Computed values

Zr10Al9C16 in P63/mmc / PBEsol / formation energy: -0.61 eV/atom
RbBa2Al5Si3O16 in P1 / r2SCAN / formation energy: -3.18 eV/atom